| Formula | Symmetry | Case | Method | Remark | Result |
|---|---|---|---|---|---|
| As4P3Cl3 | Pc | +0.75% biaxial strain parallel to (001) | PBE+D3 | - | directionally averaged hole effective mass (harmonic mean) 1.337 mₑ |
| SnZnS2 | R3m | with the lattice vectors of SnZnSe2 | rev-vdW-DF2 | doubtful | directionally averaged hole effective mass (harmonic mean) 0.762 mₑ |
| antifluorite Na2Se | Fm-3m | - | DFT (LDA) | doubtful | directionally averaged hole effective mass (harmonic mean) 0.662 mₑ |
| CuPt-ordered GaAlAs2 | R3m | uniaxial [0001] strain of +1.5%, laterally clamped | DFT (r2SCAN) | - | directionally averaged hole effective mass (harmonic mean) 0.176 mₑ; strain-induced change in total energy 2.308 meV/atom; uniaxial stress σ (positive in tension) 2.250 GPa |